Computed values

non-crystalline Ga-Zn oxide of metal composition Ga:Zn = 1:5, O atom (of a hydroxyl; neighbours Zn at 1.97 Å (which has 4 O), Zn at 1.98 Å (4 O), Zn at 2.46 Å (5 O); H at 0.971 Å; 0.97 Å from the defect) at interstitial H (charge +1; as a hydroxyl; nearest metals Zn at 2.3 Å, Zn at 2.3 Å, Zn at 2.5 Å, Zn at 2.6 Å and Zn at 2.6 Å), 1 eV broadening, energy scale calibrated to ZnO's measured peak; LAK with a full core hole on r²SCAN geometries (remark: such values missed their lab check; a learned potential made the glass); oxygen K-edge photoabsorption onset (defined by σ reaching 0.25 Mb): 533.44 eV; O K-edge XAS intensity-weighted average energy (IWAE, 528–548 eV): 539.38 eV; O K-edge XAS peak position (1st of 2 peaks): 538.0 eV; E_peak (O K-edge XAS, 2nd of 2 peaks): 544.1 eV
amorphous Ga-Zn oxide (Ga:Zn = 1:2), O atom (neighbours Ga at 1.88 Å (which has 5 O), Zn at 1.97 Å (4 O), Zn at 1.98 Å (3 O), Zn at 1.98 Å (3 O); 2.61 Å from the defect) at an O vacancy (charge 0; the missing O was bonded to 1 Ga and 2 Zn; nearest metals Ga at 1.5 Å, Zn at 1.5 Å, Zn at 2.1 Å, Ga at 3.2 Å and Zn at 3.4 Å), 1 eV broadening, energy scale calibrated to ZnO's measured peak; LAK with a full core hole on r²SCAN geometries (remark: such values missed their lab check; a learned potential made the glass); oxygen K-edge photoabsorption onset (defined by σ reaching 0.25 Mb): 532.33 eV; O K-edge XAS intensity-weighted average energy (IWAE, 528–548 eV): 538.79 eV; position of the only O K-edge absorption peak: 537.1 eV
non-crystalline In-Ga oxide of metal composition In:Ga = 3:1, O atom (neighbours In at 2.06 Å (which has 5 O), In at 2.09 Å (6 O), In at 2.11 Å (5 O)), defect-free, quenched sample 6, 1 eV broadening, energy scale calibrated to ZnO's measured peak; r²SCAN with a full core hole (remark: such values missed their lab check; a learned potential made the glass); oxygen K-edge photoabsorption onset (defined by σ reaching 0.25 Mb): 531.52 eV; O K-edge XAS intensity-weighted average energy (IWAE, 528–548 eV): 538.19 eV; O K-edge XAS peak position (1st of 2 peaks): 533.4 eV; E_peak (O K-edge XAS, 2nd of 2 peaks): 536.9 eV
amorphous In-Ga-Zn oxide (In:Ga:Zn = 2:3:1), O atom (neighbours Zn at 1.92 Å (which has 4 O), Ga at 1.95 Å (4 O), In at 2.19 Å (5 O), In at 2.46 Å (6 O); 2.85 Å from the defect) at an O vacancy (charge 0; the missing O was bonded to 1 In and 2 Ga; nearest metals Ga at 1.6 Å, In at 1.7 Å, Ga at 2.2 Å, Zn at 2.9 Å and In at 3.1 Å), 1 eV broadening, energy scale calibrated to ZnO's measured peak; r²SCAN with half a core hole (remark: such values missed their lab check; a learned potential made the glass); oxygen K-edge photoabsorption onset (defined by σ reaching 0.25 Mb): 531.92 eV; O K-edge XAS intensity-weighted average energy (IWAE, 528–548 eV): 538.23 eV; O K-edge XAS peak position (1st of 3 peaks): 533.3 eV; E_peak (O K-edge XAS, 2nd of 3 peaks): 536.2 eV; O K-edge photoabsorption peak location (no. 3 of 3): 538.7 eV
non-crystalline In-Ga oxide of metal composition In:Ga = 1:2, O atom (neighbours Ga at 1.85 Å (which has 5 O), Ga at 1.89 Å (5 O), In at 2.28 Å (5 O)), defect-free, quenched sample 3, 1 eV broadening, energy scale calibrated to ZnO's measured peak; r²SCAN with a full core hole (remark: such values missed their lab check; a learned potential made the glass); oxygen K-edge photoabsorption onset (defined by σ reaching 0.25 Mb): 532.37 eV; O K-edge XAS intensity-weighted average energy (IWAE, 528–548 eV): 538.77 eV; O K-edge XAS peak position (1st of 4 peaks): 534.1 eV; E_peak (O K-edge XAS, 2nd of 4 peaks): 536.1 eV; O K-edge photoabsorption peak location (no. 3 of 4): 538.4 eV; O K-edge XANES peak energy (peak 4 of 4): 544.7 eV
non-crystalline Ga-Zn oxide of metal composition Ga:Zn = 2:1, O atom (neighbours Ga at 1.83 Å (which has 3 O), Ga at 1.98 Å (5 O), Ga at 2.07 Å (5 O); 2.87 Å from the defect) at an O vacancy (charge 0; the missing O was bonded to 2 Ga and 1 Zn; nearest metals Ga at 1.5 Å, Ga at 1.6 Å, Zn at 1.6 Å, Zn at 3.7 Å and Ga at 3.8 Å), 1 eV broadening, energy scale calibrated to ZnO's measured peak; LAK with a full core hole on r²SCAN geometries (remark: such values missed their lab check; a learned potential made the glass); oxygen K-edge photoabsorption onset (defined by σ reaching 0.25 Mb): 531.65 eV; O K-edge XAS intensity-weighted average energy (IWAE, 528–548 eV): 538.98 eV; O K-edge XAS peak position (1st of 2 peaks): 534.5 eV; E_peak (O K-edge XAS, 2nd of 2 peaks): 539.3 eV
non-crystalline In-Ga oxide of metal composition In:Ga = 1:5, O atom (of a hydroxyl; neighbours Ga at 1.90 Å (which has 4 O), In at 2.27 Å (6 O), In at 2.35 Å (6 O); H at 0.972 Å; 0.97 Å from the defect) at interstitial H (charge +1; as a hydroxyl; nearest metals Ga at 2.3 Å, In at 2.6 Å, Ga at 2.7 Å, In at 2.9 Å and In at 2.9 Å), 1 eV broadening, energy scale calibrated to ZnO's measured peak; r²SCAN with half a core hole (remark: such values missed their lab check; a learned potential made the glass); oxygen K-edge photoabsorption onset (defined by σ reaching 0.25 Mb): 534.22 eV; O K-edge XAS intensity-weighted average energy (IWAE, 528–548 eV): 540.35 eV; O K-edge XAS peak position (1st of 4 peaks): 537.7 eV; E_peak (O K-edge XAS, 2nd of 4 peaks): 539.5 eV; O K-edge photoabsorption peak location (no. 3 of 4): 541.5 eV; O K-edge XANES peak energy (peak 4 of 4): 545.9 eV
amorphous In-Zn oxide (In:Zn = 5:1), O atom (neighbours Zn at 1.96 Å (which has 4 O), In at 2.11 Å (5 O), In at 2.19 Å (6 O), In at 2.22 Å (6 O)), defect-free, quenched sample 3, 1 eV broadening, energy scale calibrated to ZnO's measured peak; r²SCAN with half a core hole (remark: such values missed their lab check; a learned potential made the glass); oxygen K-edge photoabsorption onset (defined by σ reaching 0.25 Mb): 532.00 eV; O K-edge XAS intensity-weighted average energy (IWAE, 528–548 eV): 538.51 eV; O K-edge XAS peak position (1st of 3 peaks): 534.3 eV; E_peak (O K-edge XAS, 2nd of 3 peaks): 536.5 eV; O K-edge photoabsorption peak location (no. 3 of 3): 538.5 eV
amorphous phase of In-Ga-Zn-O with 1:3:6 cation stoichiometry, O atom (neighbours Zn at 2.04 Å (which has 5 O), Zn at 2.07 Å (4 O), In at 2.08 Å (5 O), Zn at 2.15 Å (4 O); 2.41 Å from the defect) at an O vacancy (charge +2; the missing O was bonded to 1 In and 3 Zn; nearest metals Zn at 2.2 Å, Zn at 2.2 Å, Zn at 2.3 Å, In at 2.4 Å and Zn at 3.0 Å), 1 eV broadening, energy scale calibrated to ZnO's measured peak; r²SCAN with half a core hole (remark: such values missed their lab check; a learned potential made the glass; includes a lasting rearrangement of the glass); oxygen K-edge photoabsorption onset (defined by σ reaching 0.25 Mb): 531.24 eV; O K-edge XAS intensity-weighted average energy (IWAE, 528–548 eV): 538.56 eV; O K-edge XAS peak position (1st of 4 peaks): 533.7 eV; E_peak (O K-edge XAS, 2nd of 4 peaks): 536.1 eV; O K-edge photoabsorption peak location (no. 3 of 4): 540.1 eV; O K-edge XANES peak energy (peak 4 of 4): 543.1 eV
a-InGaZnO4 obtained at a quenching rate of 3 K ps⁻¹, O atom (neighbours Ga at 1.83 Å (which has 4 O), In at 2.05 Å (5 O), In at 2.23 Å (6 O)), defect-free, quenched sample 5, 1 eV broadening, energy scale calibrated to ZnO's measured peak; r²SCAN with half a core hole (remark: such values missed their lab check; a learned potential made the glass); oxygen K-edge photoabsorption onset (defined by σ reaching 0.25 Mb): 531.60 eV; O K-edge XAS intensity-weighted average energy (IWAE, 528–548 eV): 538.72 eV; O K-edge XAS peak position (1st of 4 peaks): 534.0 eV; E_peak (O K-edge XAS, 2nd of 4 peaks): 536.2 eV; O K-edge photoabsorption peak location (no. 3 of 4): 540.8 eV; O K-edge XANES peak energy (peak 4 of 4): 546.3 eV
non-crystalline In-Zn oxide of metal composition In:Zn = 1:5, O atom (of a hydroxyl; neighbours Zn at 1.97 Å (which has 5 O), Zn at 2.05 Å (5 O), Zn at 2.09 Å (5 O); H at 0.969 Å; 0.97 Å from the defect) at interstitial H (charge +1; as a hydroxyl; nearest metals Zn at 2.4 Å, Zn at 2.5 Å, Zn at 2.5 Å, Zn at 2.6 Å and Zn at 2.6 Å), 1 eV broadening, energy scale calibrated to ZnO's measured peak; r²SCAN with a full core hole (remark: such values missed their lab check; a learned potential made the glass; includes a lasting rearrangement of the glass); oxygen K-edge photoabsorption onset (defined by σ reaching 0.25 Mb): 533.40 eV; O K-edge XAS intensity-weighted average energy (IWAE, 528–548 eV): 539.63 eV; position of the only O K-edge absorption peak: 538.7 eV
amorphous phase of In-Ga-Zn-O with 1:1:2 cation stoichiometry, O atom (neighbours Ga at 1.92 Å (which has 4 O), Zn at 1.97 Å (4 O), Zn at 1.99 Å (4 O), Zn at 2.05 Å (4 O); 2.48 Å from the defect) at an O vacancy (charge +2; the missing O was bonded to 1 In and 3 Zn; nearest metals Zn at 2.0 Å, Zn at 2.0 Å, Zn at 2.3 Å, In at 2.4 Å and In at 3.3 Å), 1 eV broadening, energy scale calibrated to ZnO's measured peak; r²SCAN with half a core hole (remark: such values missed their lab check; a learned potential made the glass; includes a lasting rearrangement of the glass); oxygen K-edge photoabsorption onset (defined by σ reaching 0.25 Mb): 532.44 eV; O K-edge XAS intensity-weighted average energy (IWAE, 528–548 eV): 538.85 eV; O K-edge XAS peak position (1st of 2 peaks): 537.9 eV; E_peak (O K-edge XAS, 2nd of 2 peaks): 544.0 eV